First-principles data

Co2PtO4 (Imma) by DFT (r2SCAN) (remark: not the ground state) -> largest local magnetic moment (spin contribution) 2.574 μ_B
PbK2PBr (No. 65) by hybrid DFT (HSE06) (remark: doubtful: the step to a band edge, which was taken from another method's bands, may not hold here) -> computed bandgap 0.0 eV
tetragonal PbTiO3 (P4mm) by DFT-PBEsol (remark: without LO-TO splitting) -> highest Γ-point phonon frequency 653 1/cm [experimental value: highest zone-centre phonon = 794 cm⁻¹ (tetragonal, single crystal, A1(LO3) mode, Raman)]
PtNa2Cl6 (No. 225) by DFT-PBEsol -> atomic volume 24 Å³ per atom